Crystal & System & Functional & Remark & TS energy shift, covered minus clean surface, gas-referenced [eV] \\
\hline
reaction Ru(Me-amd)2(CO)2* → Ru(Me-amd)(CO)2* + Me-amd* on Ru(0001) precovered with 1.9 Me-amd per nm² & 1.59 nm² cell, Me-amd: N,N'-dimethylacetamidinate & r²SCAN+rVV10//rev-vdW-DF2 & the same calculation in rev-vdW-DF2 missed its lab check on clean surfaces' barriers; the clean surface was searched harder than the layer; it binds differently on the clean surface & 1.31 \\